{"formula": "Ir5CuGa4", "sg": "P4/mmm", "xc": "r2SCAN", "imaginary part of the interband dielectric function at 0.5 eV": 27, "imaginary part of the interband dielectric function at 0.75 eV": 25, "imaginary part of the interband dielectric function at 1 eV": 30, "imaginary part of the interband dielectric function at 1.25 eV": 25, "imaginary part of the interband dielectric function at 1.5 eV": 21, "imaginary part of the interband dielectric function at 2 eV": 17}
{"formula": "Ca2ZnP", "sg": "Amm2", "xc": "r2SCAN", "imaginary part of the interband dielectric function at 0.5 eV": 2.6, "imaginary part of the interband dielectric function at 0.75 eV": 2.2, "imaginary part of the interband dielectric function at 1 eV": 2.6, "imaginary part of the interband dielectric function at 1.25 eV": 3.7, "imaginary part of the interband dielectric function at 1.5 eV": 4.4, "imaginary part of the interband dielectric function at 2 eV": 9.2}
{"formula": "Ba2In4Sn3Ge", "sg": "P-4m2", "xc": "r2SCAN", "imaginary part of the interband dielectric function at 3 eV": 16, "imaginary part of the interband dielectric function at 5 eV": 4.9}
{"formula": "SrYZn2", "sg": "P4/mmm", "xc": "r2SCAN", "imaginary part of the interband dielectric function at 0.5 eV": 28, "imaginary part of the interband dielectric function at 0.75 eV": 31, "imaginary part of the interband dielectric function at 1 eV": 29, "imaginary part of the interband dielectric function at 1.25 eV": 22, "imaginary part of the interband dielectric function at 1.5 eV": 18, "imaginary part of the interband dielectric function at 2 eV": 14}
{"formula": "TiNb3Al4", "sg": "Pmn2_1", "xc": "r2SCAN", "imaginary part of the interband dielectric function at 0.5 eV": 57, "imaginary part of the interband dielectric function at 0.75 eV": 42, "imaginary part of the interband dielectric function at 1 eV": 36, "imaginary part of the interband dielectric function at 1.25 eV": 33, "imaginary part of the interband dielectric function at 1.5 eV": 29, "imaginary part of the interband dielectric function at 2 eV": 25}
{"formula": "La2MgBi", "sg": "P4/mmm", "xc": "r²SCAN+rVV10", "imaginary part of the interband dielectric function at 0.5 eV": 11, "imaginary part of the interband dielectric function at 0.75 eV": 14, "imaginary part of the interband dielectric function at 1 eV": 24, "imaginary part of the interband dielectric function at 1.25 eV": 28, "imaginary part of the interband dielectric function at 1.5 eV": 24, "imaginary part of the interband dielectric function at 2 eV": 24}
{"formula": "Pd2MnIn", "sg": "P4/mmm", "xc": "r2SCAN", "imaginary part of the interband dielectric function at 0.5 eV": 75, "imaginary part of the interband dielectric function at 0.75 eV": 40, "imaginary part of the interband dielectric function at 1 eV": 18, "imaginary part of the interband dielectric function at 1.25 eV": 12, "imaginary part of the interband dielectric function at 1.5 eV": 8.7, "imaginary part of the interband dielectric function at 2 eV": 10}
{"formula": "ScAg2Sb", "sg": "P4/mmm", "xc": "r2SCAN", "imaginary part of the interband dielectric function at 0.5 eV": 28, "imaginary part of the interband dielectric function at 0.75 eV": 23, "imaginary part of the interband dielectric function at 1 eV": 21, "imaginary part of the interband dielectric function at 1.25 eV": 19, "imaginary part of the interband dielectric function at 1.5 eV": 23, "imaginary part of the interband dielectric function at 2 eV": 24}
{"formula": "NbFeSn", "sg": "F-43m", "xc": "r2SCAN", "imaginary part of the interband dielectric function at 3 eV": 19, "imaginary part of the interband dielectric function at 5 eV": 12}
{"formula": "Pt3CuAg2", "sg": "P-3m1", "xc": "r2SCAN", "imaginary part of the interband dielectric function at 3 eV": 10, "imaginary part of the interband dielectric function at 5 eV": 5.1}
{"formula": "ScAu4Si2", "sg": "Cmmm", "xc": "r2SCAN", "imaginary part of the interband dielectric function at 3 eV": 15, "imaginary part of the interband dielectric function at 5 eV": 6.6}
{"formula": "V2W3Mo2", "sg": "C2/m", "xc": "r2SCAN", "imaginary part of the interband dielectric function at 3 eV": 22, "imaginary part of the interband dielectric function at 5 eV": 20}
{"formula": "HfAgB", "sg": "P-3m1", "xc": "r2SCAN", "imaginary part of the interband dielectric function at 0.5 eV": 118, "imaginary part of the interband dielectric function at 0.75 eV": 81, "imaginary part of the interband dielectric function at 1 eV": 37, "imaginary part of the interband dielectric function at 1.25 eV": 26, "imaginary part of the interband dielectric function at 1.5 eV": 27, "imaginary part of the interband dielectric function at 2 eV": 16}
{"formula": "Ti5Si2P2", "sg": "Cmce", "xc": "r2SCAN", "imaginary part of the interband dielectric function at 3 eV": 15, "imaginary part of the interband dielectric function at 5 eV": 11}
{"formula": "Mg2Pd5P", "sg": "Pbam", "xc": "r2SCAN", "imaginary part of the interband dielectric function at 0.5 eV": 45, "imaginary part of the interband dielectric function at 0.75 eV": 47, "imaginary part of the interband dielectric function at 1 eV": 40, "imaginary part of the interband dielectric function at 1.25 eV": 28, "imaginary part of the interband dielectric function at 1.5 eV": 27, "imaginary part of the interband dielectric function at 2 eV": 21}
{"formula": "SrAgSn2", "sg": "Cmcm", "xc": "r2SCAN", "imaginary part of the interband dielectric function at 3 eV": 14, "imaginary part of the interband dielectric function at 5 eV": 4.8}
{"formula": "HfZr3As4", "sg": "P3m1", "xc": "r2SCAN", "imaginary part of the interband dielectric function at 3 eV": 11, "imaginary part of the interband dielectric function at 5 eV": 9.9}
{"formula": "LaPd15Bi4", "sg": "P4/mmm", "xc": "r2SCAN", "imaginary part of the interband dielectric function at 3 eV": 12, "imaginary part of the interband dielectric function at 5 eV": 8.2}
{"formula": "Pd2AuAs", "sg": "Cmcm", "xc": "r2SCAN", "imaginary part of the interband dielectric function at 3 eV": 13, "imaginary part of the interband dielectric function at 5 eV": 8.0}
{"formula": "YRuRhSn", "sg": "F-43m", "xc": "r2SCAN", "imaginary part of the interband dielectric function at 0.5 eV": 42, "imaginary part of the interband dielectric function at 0.75 eV": 42, "imaginary part of the interband dielectric function at 1 eV": 35, "imaginary part of the interband dielectric function at 1.25 eV": 32, "imaginary part of the interband dielectric function at 1.5 eV": 28, "imaginary part of the interband dielectric function at 2 eV": 15}
{"formula": "TaPd15Sn4", "sg": "P4/mmm", "xc": "r2SCAN", "imaginary part of the interband dielectric function at 0.5 eV": 41, "imaginary part of the interband dielectric function at 0.75 eV": 41, "imaginary part of the interband dielectric function at 1 eV": 44, "imaginary part of the interband dielectric function at 1.25 eV": 53, "imaginary part of the interband dielectric function at 1.5 eV": 49, "imaginary part of the interband dielectric function at 2 eV": 33}
{"formula": "Sc3Ir7B2", "sg": "Cmmm", "xc": "r2SCAN", "imaginary part of the interband dielectric function at 3 eV": 19, "imaginary part of the interband dielectric function at 5 eV": 12}
{"formula": "YZn2", "sg": "Fd-3m", "xc": "r2SCAN", "imaginary part of the interband dielectric function at 3 eV": 7.2, "imaginary part of the interband dielectric function at 5 eV": 10}
{"formula": "In2AsSe", "sg": "R-3m", "xc": "r2SCAN", "imaginary part of the interband dielectric function at 0.5 eV": 20, "imaginary part of the interband dielectric function at 0.75 eV": 7.2, "imaginary part of the interband dielectric function at 1 eV": 3.4, "imaginary part of the interband dielectric function at 1.25 eV": 3.1, "imaginary part of the interband dielectric function at 1.5 eV": 3.6, "imaginary part of the interband dielectric function at 2 eV": 5.8}